Calculated properties

DFT (r2SCAN) gives an O atom (bonded to 3 Ga and 1 Zn; to 3 Ga without the defect; 3.18 Å from the defect) at an O vacancy holding one H (charge +1; as H on metal; the missing O was bonded to 1 In, 1 Ga and 1 Zn; nearest metals Ga at 1.9 Å, In at 2.1 Å, Zn at 2.2 Å, Ga at 3.5 Å and Zn at 3.6 Å) in amorphous In-Ga-Zn-O (In:Ga:Zn = 1:4:1) (remark: not checked against measurements; a learned potential made the glass; without the cell's charged background, about 0.2 eV higher per unit of positive charge; with the core hole its sign may differ) an initial-state O 1s binding-energy shift (relative to its element's mean in the defect-free film) of 0.45 eV and an initial-state O 1s binding-energy shift (relative to the same atom without the defect) of 0.38 eV.

DFT (r2SCAN) predicts that an O atom (bonded to 4 In; 3.77 Å from the defect) at an O vacancy with one H 2.8 Å away (charge -1; as H on metal; the missing O was bonded to 2 In and 1 Zn; the metals nearest to the vacant site are In at 1.8 Å, Zn at 1.9 Å, In at 2.5 Å, Zn at 2.7 Å and In at 3.6 Å) in amorphous In-Zn oxide (In:Zn = 5:1) (remark: not checked against measurements; a learned potential made the glass; it may ionize in a larger cell; metals trap two of the electrons, and in HSE06 such forms are almost never as stable as charge +1; without the cell's charged background, about 0.2 eV higher per unit of positive charge; with the core hole its sign may differ) has an initial-state O 1s binding-energy shift (relative to its element's mean in the defect-free film) of 0.01 eV and an initial-state O 1s binding-energy shift (relative to the same atom without the defect) of 0.06 eV.

DFT (r2SCAN) predicts that an O atom (bonded to 1 In and 2 Ga; 2.84 Å from the defect) at an O vacancy holding two H (charge 0; as two H on metals; the missing O was bonded to 2 Ga; nearest metals Ga at 1.7 Å, Ga at 1.9 Å, Ga at 2.6 Å, In at 3.4 Å and In at 3.5 Å) in amorphous In-Ga oxide (In:Ga = 1:2) (remark: not checked against measurements; a learned potential made the glass; includes a lasting rearrangement of the glass; with the core hole its sign may differ) has an initial-state O 1s binding-energy shift (relative to its element's mean in the defect-free film) of 0.51 eV and an initial-state O 1s binding-energy shift (relative to the same atom without the defect) of 0.04 eV.

DFT (r2SCAN) gives an O atom (neighbours Ga at 1.87 Å (which has 4 O), Zn at 2.03 Å (4 O), In at 2.06 Å (3 O), Zn at 2.17 Å (4 O); 3.27 Å from the defect) at an O vacancy (charge +2; the missing O was bonded to 2 In and 2 Zn; nearest metals In at 2.4 Å, In at 2.4 Å, Zn at 2.6 Å, Zn at 3.4 Å and Zn at 3.5 Å) in amorphous In-Ga-Zn oxide (In:Ga:Zn = 2:1:3) (remark: not checked against measurements; a learned potential made the glass; without the cell's charged background, about 0.2 eV higher per unit of positive charge; with the core hole its sign may differ) an initial-state O 1s binding-energy shift (relative to its element's mean in the defect-free film) of 1.29 eV and an initial-state O 1s binding-energy shift (relative to the same atom without the defect) of 0.62 eV.

DFT (r2SCAN) gives an O atom (bonded to 3 Ga; 2.91 Å from the defect) at an O vacancy holding one H (charge -1; as H on metal; the missing O was bonded to 1 In and 2 Ga; nearest metals In at 1.8 Å, Ga at 2.0 Å, Ga at 2.2 Å, Ga at 3.3 Å and Ga at 3.5 Å) in amorphous In-Ga oxide (In:Ga = 1:5) (remark: not checked against measurements; a learned potential made the glass; metals trap two of the electrons, and in HSE06 such forms are almost never as stable as charge +1; without the cell's charged background, about 0.2 eV higher per unit of positive charge; with the core hole its sign may differ) an initial-state O 1s binding-energy shift (relative to its element's mean in the defect-free film) of -0.28 eV and an initial-state O 1s binding-energy shift (relative to the same atom without the defect) of -0.11 eV.

DFT (r2SCAN) predicts that an O atom (bonded to 2 Ga and 1 Zn; 3.76 Å from the defect) at an O vacancy holding two H (charge +2; as one H on metal and a hydroxyl; the missing O was bonded to 3 Ga; nearest metals Ga at 1.8 Å, Ga at 2.0 Å, Ga at 2.2 Å, Ga at 3.1 Å and Zn at 3.6 Å) in amorphous Ga-Zn oxide (Ga:Zn = 5:1) (remark: not checked against measurements; a learned potential made the glass; without the cell's charged background, about 0.2 eV higher per unit of positive charge; with the core hole its sign may differ) has an initial-state O 1s binding-energy shift (relative to its element's mean in the defect-free film) of -0.35 eV and an initial-state O 1s binding-energy shift (relative to the same atom without the defect) of -0.08 eV.

DFT (r2SCAN) predicts that an O atom (bonded to 3 In and 1 Zn; 2.22 Å from the defect) at interstitial H (charge -1; as a hydroxyl; nearest metals Zn at 2.2 Å, In at 2.3 Å, In at 2.4 Å, In at 2.6 Å and Zn at 2.7 Å) in a-InZnO (In:Zn = 2:1) (remark: not checked against measurements; a learned potential made the glass; it may ionize in a larger cell; metals trap two of the electrons, and in HSE06 such forms are almost never as stable as charge +1; includes a lasting rearrangement of the glass; without the cell's charged background, about 0.2 eV higher per unit of positive charge; with the core hole its sign may differ) has an initial-state O 1s binding-energy shift (relative to its element's mean in the defect-free film) of -0.10 eV and an initial-state O 1s binding-energy shift (relative to the same atom without the defect) of -0.17 eV.

DFT (r2SCAN) gives an O atom (bonded to 2 In and 2 Ga; 3.60 Å from the defect) at an O vacancy with one H 2.2 Å away (charge -1; as H on metal; the missing O was bonded to 2 In and 1 Zn; the metals nearest to the vacant site are In at 1.6 Å, Zn at 1.7 Å, In at 2.4 Å, Ga at 3.3 Å and In at 3.5 Å) in amorphous In-Ga-Zn-O (In:Ga:Zn = 3:1:1) (remark: not checked against measurements; a learned potential made the glass; it may ionize in a larger cell; metals trap two of the electrons, and in HSE06 such forms are almost never as stable as charge +1; without the cell's charged background, about 0.2 eV higher per unit of positive charge; with the core hole its sign may differ) an initial-state O 1s binding-energy shift (relative to its element's mean in the defect-free film) of 0.53 eV and an initial-state O 1s binding-energy shift (relative to the same atom without the defect) of -0.01 eV.

DFT (r2SCAN) gives an O atom (bonded to 4 In; 3.07 Å from the defect) at interstitial H (charge -1; as a hydroxyl; nearest metals In at 2.5 Å, In at 2.7 Å, In at 2.8 Å, In at 2.9 Å and In at 2.9 Å) in amorphous-phase In2O3 (remark: not checked against measurements; a learned potential made the glass; it may ionize in a larger cell; metals trap two of the electrons, and in HSE06 such forms are almost never as stable as charge +1; includes a lasting rearrangement of the glass; without the cell's charged background, about 0.2 eV higher per unit of positive charge; with the core hole its sign may differ) an initial-state O 1s binding-energy shift (relative to its element's mean in the defect-free film) of 0.42 eV and an initial-state O 1s binding-energy shift (relative to the same atom without the defect) of -0.04 eV.

DFT (r2SCAN) gives an O atom (bonded to 2 In, 1 Ga and 1 Zn; 3.35 Å from the defect) at interstitial H (charge +1; as a hydroxyl; nearest metals Zn at 2.5 Å, In at 2.7 Å, Zn at 2.7 Å, In at 2.8 Å and Ga at 3.1 Å) in amorphous In-Ga-Zn-O (In:Ga:Zn = 2:3:1) (remark: not checked against measurements; a learned potential made the glass; includes a lasting rearrangement of the glass; without the cell's charged background, about 0.2 eV higher per unit of positive charge; with the core hole its sign may differ) an initial-state O 1s binding-energy shift (relative to its element's mean in the defect-free film) of -0.22 eV and an initial-state O 1s binding-energy shift (relative to the same atom without the defect) of 0.33 eV.

DFT (r2SCAN) predicts that an O atom (bonded to 3 Ga; 3.33 Å from the defect) at an O vacancy holding one H (charge +1; as H on metal; the missing O was bonded to 3 Ga; nearest metals Ga at 1.9 Å, Ga at 2.0 Å, Ga at 2.4 Å, Ga at 2.8 Å and Ga at 3.6 Å) in amorphous Ga2O3 (remark: not checked against measurements; a learned potential made the glass; without the cell's charged background, about 0.2 eV higher per unit of positive charge; with the core hole its sign may differ) has an initial-state O 1s binding-energy shift (relative to its element's mean in the defect-free film) of 0.56 eV and an initial-state O 1s binding-energy shift (relative to the same atom without the defect) of 0.03 eV.

DFT (r2SCAN) gives an O atom (bonded to 1 In and 2 Ga; 3.37 Å from the defect) at interstitial H (charge +1; as a hydroxyl; nearest metals Ga at 2.4 Å, Ga at 2.6 Å, In at 2.8 Å, In at 3.1 Å and Zn at 3.3 Å) in reduced-density amorphous InGaZnO4 (ρ = 5.24 g cm⁻³) (remark: not checked against measurements; a learned potential made the glass; includes a lasting rearrangement of the glass; without the cell's charged background, about 0.2 eV higher per unit of positive charge; with the core hole its sign may differ) an initial-state O 1s binding-energy shift (relative to its element's mean in the defect-free film) of -0.48 eV and an initial-state O 1s binding-energy shift (relative to the same atom without the defect) of 0.10 eV.